Calculated properties

formula & space group & method & real part of the dielectric function at 633 nm & imaginary relative permittivity (2nk) at 633 nm \\
\hline
ScHf2Ti3N6 (scandium hafnium titanium nitride) & No. 12 & r2SCAN & -8.4 & 3.5 \\
MnCoB2 (manganese cobalt boride) & No. 38 & r2SCAN & 2.2 & 21 \\
Sr2PtIn & Amm2 & r2SCAN & -4.3 & 8.3 \\
YRhPdGe2 (yttrium rhodium palladium germanide) & No. 129 & r2SCAN & -4.9 & 15 \\
La2Rh3Ir3B4 (lanthanum rhodium iridium boride) & No. 10 & r2SCAN & -1.0 & 21 \\
MoRhPt3 & Cm & r2SCAN & -5.7 & 48 \\
Mg2Rh5GaP2 (magnesium rhodium gallium phosphide) & No. 127 & r2SCAN & -0.38 & 14 \\
Nb5Mo4Co & P4/mmm & r2SCAN & -4.1 & 25 \\
ScCoB (scandium cobalt boride) & No. 62 & r2SCAN & 0.43 & 23 \\
perovskite calcium ruthenium trioxide & - & r2SCAN & 5.9 & 1.4 \\
Ca8Ag2Bi intermetallic & No. 12 & r2SCAN & -7.2 & 8.7 \\
NaSr3Mg8 intermetallic & No. 160 & r2SCAN & -15 & 7.7 \\
In2Sn4Bi intermetallic & No. 65 & r2SCAN & -38 & 22 \\
LaPtP (lanthanum platinum phosphide) & No. 187 & r2SCAN & 5.2 & 13 \\
LaNiAuGa2 intermetallic & No. 129 & r2SCAN & -7.2 & 17 \\
AgCu8Se6 & R-3 & r2SCAN & 4.7 & 3.7 \\
Au2PtIn & P4/mmm & r2SCAN & -0.83 & 15 \\
Ni6Ga2B (nickel gallium boride) & No. 225 & r2SCAN & -9.4 & 16 \\
ZrTaZn6 intermetallic & No. 123 & r2SCAN & 0.51 & 12 \\
Y4Ni3Pt intermetallic & No. 6 & r2SCAN & -2.6 & 20 \\
W5NiIr6 & Immm & r2SCAN & -0.75 & 36 \\
ZrNbNi6 intermetallic & No. 187 & r2SCAN & 13 & 43 \\
V5W2Al & I4/mmm & r2SCAN & -2.3 & 22 \\
SrCaNi2As2 (strontium calcium nickel arsenide) & No. 164 & r2SCAN & -0.08 & 4.9 \\
Zr6PdPt intermetallic & No. 139 & r2SCAN & -12 & 24 \\
SrAg2P2 (strontium silver phosphide) & No. 139 & r2SCAN & 6.7 & 12 \\
La2PdPt3As4 & P-4m2 & r2SCAN & 4.2 & 13 \\
Ca2AuIn7 intermetallic & No. 115 & r2SCAN & -4.9 & 31 \\
Ti2WRh9 intermetallic & No. 160 & r2SCAN & 15 & 40 \\
Sc2Mg2AgAu2Zn & No. 115 & r2SCAN & -6.1 & 8.0 \\
NbNi4Ge2 (niobium nickel germanide) & No. 136 & r2SCAN & -2.3 & 19 \\
YNi4Au3O12 (yttrium nickel gold oxide) & No. 204 & r2SCAN+U & 3.4 & 2.6 \\